rev-vdW-DF2 predicts that a single C-for-Sc substitution in the terminating Sc plane of ScSi(010) (axes c < a < b, C relaxes off the site) (remark: this method missed its lab check on pure metals; reference state: run without spin, though it may be magnetic; reference state: metastable, as the impurity lies lower away from the site) has an E_segr from a like site at 4.8 Å depth to this site (negative if exothermic) of -1.40 eV.
PBEsol on r2SCAN geometries gives Ta on Ti's site at the top of the slip by 1/2[1-10] on (110) in TiN (space group Fm-3m) (remark: not checked against measurements) a segregation energy at the site closest to the fault plane (negative = bound) of -0.133 eV.
DFT-r2SCAN gives substitutional Re on the Ru site at the maximum of the generalized stacking fault energy (GSFE) curve for 1/3[1-100] slip on the (0001) plane in ruthenium (Ru) (space group P6_3/mmc, #194) (remark: not checked against measurements; the reference site may not be converged) a segregation energy at the site closest to the fault plane (negative = bound) of 0.048 eV, a minimum segregation energy among sites near the fault, negative if attractive of -0.048 eV and a change in fault energy per 1% of sites, estimated for a dilute random solid solution of 0.9 mJ/m².
RPBE on r2SCAN geometries predicts that substitutional V on the Ti site at the maximum of the generalized stacking fault energy (GSFE) curve for 1/3[-12-10] slip on the (10-10) plane in titanium (Ti) (space group P6_3/mmc, #194) (remark: not checked against measurements; this method finds another magnetic state) has a segregation energy at the site closest to the fault plane (negative = bound) of -0.102 eV.